With HSE06, we obtain for V_O containing one H in a-InGaZnO4 (averaged over sites) (remark: a learned potential made the glass; not checked against measurements; the RPA puts such levels lower in energy; leaves out sites that trap nothing, so probably too deep for the whole film; some of its traps are shallow in r2SCAN, and may ionise in a larger cell) an E_CBM - E(1+/1−) of -0.80 eV and a +1/-1 defect level depth below the conduction band edge (positive = below EC), after any hop to a lower-energy site in each charge state of -0.88 eV.